Task: estimate the harmonic transition-state theory on rev-vdW-DF2 result for the reaction MoO2Cl2* + B* → MoO2Cl* + BCl* on Mo(110) (remark: this method missed its lab check on barriers).
Answer: log10 of the forward rate constant in s⁻¹ at 200 °C, per site at unit coverages 2.9, log10 of the forward rate constant in s⁻¹ at 300 °C, per site at unit coverages 4.6, log10 of the forward rate constant in s⁻¹ at 400 °C, per site at unit coverages 5.9 and log10(k$_{rev}$/s⁻¹) at 300 °C, per site at unit coverages 6.6